Simulation summary

## PdAlTe2 (space group R3m)
r2SCAN+rVV10 results
interband ε2 (3 eV): 8.3
interband ε2 (5 eV): 8.6

## Ca3Rh2Cu (space group P4/mmm)
r2SCAN results
interband ε2 (3 eV): 4.7
interband ε2 (5 eV): 6.5

## SrLaSn (space group P63/mmc)
r2SCAN results
interband ε2 (0.5 eV): 18
interband ε2 (0.75 eV): 14
interband ε2 (1 eV): 13
interband ε2 (1.25 eV): 12
interband ε2 (1.5 eV): 12
interband ε2 (2 eV): 21

## TiCuAuZn (space group F-43m)
r2SCAN results
interband ε2 (0.5 eV): 2.4
interband ε2 (0.75 eV): 44
interband ε2 (1 eV): 48
interband ε2 (1.25 eV): 34
interband ε2 (1.5 eV): 19
interband ε2 (2 eV): 14

## CaNi2Al (space group Pmmn)
r2SCAN results
interband ε2 (3 eV): 9.1
interband ε2 (5 eV): 3.1

## NbNi2TeSe2 (space group P21/m)
r2SCAN+rVV10 results
interband ε2 (3 eV): 11
interband ε2 (5 eV): 5.6

## La3CoBi (space group Pm-3m)
r2SCAN+rVV10 results
interband ε2 (3 eV): 16
interband ε2 (5 eV): 8.0

## WFe2Pt (space group I-4m2)
r2SCAN results
interband ε2 (0.5 eV): 57
interband ε2 (0.75 eV): 46
interband ε2 (1 eV): 38
interband ε2 (1.25 eV): 34
interband ε2 (1.5 eV): 29
interband ε2 (2 eV): 29